First-principles data

compound & space group & theory & remark & result \\
\hline
triclinic C12H14Cl4N2O2U & #2 & HSE06 hybrid DFT & - & calculated min. direct gap 4.28 eV; calculated fundamental gap including spin–orbit effects 3.94 eV; calculated smallest same-k valence-to-conduction gap with SOC 3.95 eV \\
K2PuSnS4 & P2/m & r2SCAN+rVV10 & - & effective mass of electrons 9.00 m_0 \\
PoS & P1 & r2SCAN+rVV10 & - & electron effective mass in a direction tilted 12 degrees from the a axis 0.31 m_0; effective electron mass at 9° to the b* axis 0.51 m_0; conduction-band effective mass at 11° from the c axis 1.1 m_0 \\
monoclinic Ni2Zn2Ga & #12 & r2SCAN meta-GGA & - & volume 12.2 Å3/atom \\
cubic Ag2Ru2O7 & #227 & r2SCAN meta-GGA & - & minimum ruthenium–oxygen bond distance d_min 1.91 angstrom; minimum silver–oxygen bond distance d_min 2.18 angstrom \\
tetragonal TaPd5Al2 & #139 & r2SCAN meta-GGA & - & net spin moment 0.02 μB per atom \\
tetragonal La3Nb2P2N4 & #139 & r2SCAN meta-GGA & - & electric field gradient (EFG) Vzz at niobium nuclei 18.5 ×10²¹ V/m²; EFG asymmetry parameter η at the Nb site 0.00; magnitude of the Nb quadrupole coupling constant 143 MHz; highest Nb NQR frequency 23.8 MHz; electric field gradient (EFG) Vzz at phosphorus nuclei -0.53 ×10²¹ V/m²; EFG asymmetry parameter η at the P site 0.00 \\
orthorhombic manganese niobate (MnNb2O6) & #60 & r2SCAN+U & - & average Bader volume of Mn 9.7 Å³; average Bader volume of Nb 9.3 Å³; average Bader volume of O 13.0 Å³ \\
tetragonal La2Pd3PtGa4 & #115 & r2SCAN meta-GGA & elastically unstable & elastic stiffness constant C11 153 GPa; elastic stiffness constant C12 70.3 GPa; elastic stiffness constant C13 104 GPa; elastic stiffness constant C33 140 GPa; elastic stiffness constant C44 32.0 GPa; elastic stiffness constant C66 -4.9 GPa \\
Mn2Co2GeSi & Pmc21 & r2SCAN meta-GGA & - & incompressibility 164 GPa \\
orthorhombic sodium ditungstate (Na2W2O7) & #36 & r2SCAN meta-GGA & - & valence-band separation Ev1 − Ev2 0.00 eV \\
triclinic BaCu2P2Se6 & #2 & r2SCAN+rVV10 & - & elastic stiffness constant C45 -1.7 GPa; elastic stiffness constant C46 0.0 GPa; elastic stiffness constant C56 3.2 GPa \\
orthorhombic Ca3H5Cl & #63 & HSE06 hybrid DFT & - & calculated min. direct gap 3.28 eV; calculated fundamental gap including spin–orbit effects 2.97 eV \\
triclinic C4H12N2O8P2Zn2 & #2 & r2SCAN+rVV10 & - & average Bader volume of N 10.2 Å³; average Bader volume of H 4.2 Å³; average Bader volume of Zn 10.9 Å³; average Bader volume of C 7.6 Å³; average Bader volume of P 2.8 Å³; average Bader volume of O 16.1 Å³ \\
tetragonal TlInGa2Br8 & #119 & r2SCAN+rVV10 shifted to the HSE06 gap & - & direct-transition absorption onset at α = 1 × 10⁴ cm⁻¹ 3.38 eV; calculated blueshift of the absorption onset from the bandgap 0.00 eV; direct-transition absorption onset at α = 10 × 10⁴ cm⁻¹ 3.51 eV; direct absorption coefficient at 589 nm 0.00 per μm; theoretical maximum power conversion efficiency of a 0.5 μm thick solar cell from direct absorption 1.8 % \\
cubic BaSrMgAl & #216 & r2SCAN meta-GGA & - & unscreened free-electron (Drude) plasma energy 3.62 eV; lowest plasmon excitation energy 9.47 eV; plasmonic quality factor −ε1/ε2 at 633 nm 0.22; solar absorptance αs (opaque) 41 %; T_vis of a 10 nm film 28 %; average interband dielectric loss factor ε″ over the 800–2500 nm band 25 \\
NiAs-type ZrTe & P63/mmc & r2SCAN meta-GGA & - & minimum zirconium–tellurium bond distance d_min 2.93 angstrom \\
rhombohedral Na4SrSb2 & #166 & r2SCAN+rVV10 & - & me* (DOS) 0.14 m_0; conduction-band effective DOS at 300 K 1.2e+18 per cm³; energy distance from the lowest conduction band to the next 1.18 eV; valence-band hole effective mass 0.59 m_0; hole density-of-states effective mass 1.9 m_0; hole effective density of states (Nv) at 300 K 6.6e+19 per cm³ \\
trigonal Li2SeBr6 & #162 & r2SCAN with spin–orbit coupling & - & r2SCAN band gap with spin-orbit coupling 2.29 eV \\
monoclinic BiMoO4Cl & #12 & r2SCAN meta-GGA & - & electric field gradient (EFG) Vzz at bismuth nuclei -16.3 ×10²¹ V/m²; EFG asymmetry parameter η at the Bi site 0.46; magnitude of the Bi quadrupole coupling constant 166 MHz; highest Bi NQR frequency 27.2 MHz; electric field gradient (EFG) Vzz at molybdenum nuclei 2.72 ×10²¹ V/m²; EFG asymmetry parameter η at the Mo site 0.76 \\
monoclinic Ca6IrZn2 & #14 & r2SCAN meta-GGA & - & average Bader volume of Ca 20.3 Å³; average Bader volume of Ir 48.0 Å³; average Bader volume of Zn 56.4 Å³ \\
CaMnC & P4/nmm & r2SCAN+rVV10 & - & unscreened free-electron (Drude) plasma energy 2.28 eV; smallest eigenvalue of the unscreened plasma frequency tensor 0.70 eV; lowest plasmon excitation energy 11.37 eV; plasmonic quality factor −ε1/ε2 at 633 nm 0.37; solar absorptance αs (opaque) 52 %; T_vis of a 10 nm film 48 % \\
orthorhombic RbPtSi & #64 & r2SCAN meta-GGA & - & unscreened free-electron (Drude) plasma energy 3.19 eV; smallest eigenvalue of the unscreened plasma frequency tensor 0.46 eV; lowest plasmon excitation energy 21.31 eV; plasmonic quality factor −ε1/ε2 at 633 nm 0.46; solar absorptance αs (opaque) 52 %; T_vis of a 10 nm film 61 % \\
triclinic Sr2CrPuO6 & #2 & r2SCAN+U shifted to the HSE06 gap & - & RI (long-wavelength limit) 2.23; high-frequency dielectric constant 4.99; refractive index at a wavelength of 589 nm 2.39; birefringence in the long-wavelength limit 0.160; Δn at 589 nm 0.290; direct-transition absorption onset at α = 1 × 10⁴ cm⁻¹ 2.65 eV \\